Simulation summary

1. PdCo, film with its surfaces parallel to the (112̄0) planes, thickness ≈ 8 Å, Pt substituted for the outermost Pd: GGA-PBEsol average nearest-neighbour interatomic distance 2.439 Å, separation of the outermost nuclei along the surface normal 6.720 Å, shortest interatomic distance between a substituted site and the remainder of the film 2.484 Å